Simulation summary

* Be$_{2}$Hg$_{4}$Te$_{5}$Se in Cm: LDA (remark: doubtful: it includes the strain energy of another functional's geometry) ΔE$_{mix}$ vs. Cmc21 BeHg$_{2}$Te$_{3}$ and Cmc21 BeHg$_{2}$Se$_{3}$ 1.631 meV atom⁻¹
* BeHg$_{2}$TeSe$_{2}$ in Cmc2$_{1}$: optPBE-vdW ΔE$_{mix}$ vs. Cmc21 BeHg$_{2}$Te$_{3}$ and Cmc21 BeHg$_{2}$Se$_{3}$ 12.54 meV atom⁻¹